Computed values

CuRhZr4 (space group Cmmm) by PBEsol -> density of states within about 0.4 eV of the Fermi level 0.660 states/eV per atom
GeSnC (space group I41md) by r2SCAN -> density of states within about 0.4 eV of the Fermi level 0.328 states/eV per atom
SnY (space group Cmcm) by vdW-DF-C09 -> density of states within about 0.4 eV of the Fermi level 0.564 states/eV per atom
Zr2WSi2 (space group P4/mbm) by MGGAC -> density of states within about 0.4 eV of the Fermi level 0.332 states/eV per atom